DFT results

2H-SnS2 in P-3m1, -1.6% biaxial strain in the (0001) plane / PBE+D3(BJ) / isotropic shear modulus μ (Hill approximation): 23.74 GPa / aggregate Young's modulus Y (VRH): 59.26 GPa / elastic stiffness c11: 140.3 GPa / elastic stiffness c12: 38.06 GPa / elastic stiffness c13: 14.14 GPa
BeZnS2 in P3m1 / PET-OMAD-S (machine-learned potential) / isotropic shear modulus μ (Hill approximation): 45.81 GPa / aggregate Young's modulus Y (VRH): 116.4 GPa / elastic stiffness c11: 143.4 GPa / elastic stiffness c12: 57.90 GPa / elastic stiffness c13: 42.88 GPa / elastic stiffness c33: 188.9 GPa